DFT (r2SCAN) predicts that Rh2Zr6Hf (space group C2/m, #12) has a reflectivity (450 nm) of 54 %, a reflectivity (550 nm) of 58 %, a reflectivity (633 nm) of 60 % and a reflectivity (650 nm) of 60 %.
DFT (r2SCAN) predicts that SnMnMo2N (space group P4/mmm, #123) has a reflectivity (450 nm) of 51 %, a reflectivity (550 nm) of 58 %, a reflectivity (633 nm) of 58 % and a reflectivity (650 nm) of 59 %.
DFT (r2SCAN) gives Ca2MgAg4Al3 (space group P-4m2) a reflectivity (450 nm) of 67 %, a reflectivity (550 nm) of 78 %, a reflectivity (633 nm) of 78 % and a reflectivity (650 nm) of 78 %.
DFT (r2SCAN) gives Sn2Ca5 (space group Cccm, #66) a reflectivity (450 nm) of 49 %, a reflectivity (550 nm) of 53 %, a reflectivity (633 nm) of 53 % and a reflectivity (650 nm) of 53 %.
DFT (r2SCAN) predicts that Cu4RhSc (space group F-43m, #216) has a reflectivity (450 nm) of 59 %, a reflectivity (550 nm) of 61 %, a reflectivity (633 nm) of 49 % and a reflectivity (650 nm) of 49 %.
DFT (r2SCAN) gives AlVB (space group Cmcm, #63) a reflectivity (450 nm) of 49 %, a reflectivity (550 nm) of 51 %, a reflectivity (633 nm) of 51 % and a reflectivity (650 nm) of 51 %.
DFT (r2SCAN) gives In2Pd3Ti2 (space group R-3m, #166) a reflectivity (450 nm) of 45 %, a reflectivity (550 nm) of 51 %, a reflectivity (633 nm) of 54 % and a reflectivity (650 nm) of 54 %.
DFT (r2SCAN) gives MgLaSi (space group P4/nmm, #129) a reflectivity (450 nm) of 55 %, a reflectivity (550 nm) of 51 %, a reflectivity (633 nm) of 54 % and a reflectivity (650 nm) of 53 %.
DFT (r2SCAN) gives Sn4NiLu (space group Cmmm, #65) a reflectivity (450 nm) of 57 %, a reflectivity (550 nm) of 61 %, a reflectivity (633 nm) of 64 % and a reflectivity (650 nm) of 65 %.
DFT (r2SCAN) predicts that AgPdSr (space group Cmcm, #63) has a reflectivity (450 nm) of 37 %, a reflectivity (550 nm) of 52 %, a reflectivity (633 nm) of 59 % and a reflectivity (650 nm) of 60 %.
DFT (r2SCAN) predicts that AlFe2 (space group I4_1/amd, #141) has a reflectivity (450 nm) of 50 %, a reflectivity (550 nm) of 54 %, a reflectivity (633 nm) of 60 % and a reflectivity (650 nm) of 61 %.
DFT (r2SCAN) predicts that RuCrV2 (space group Fm-3m, #225) has a reflectivity (450 nm) of 64 %, a reflectivity (550 nm) of 62 %, a reflectivity (633 nm) of 60 % and a reflectivity (650 nm) of 60 %.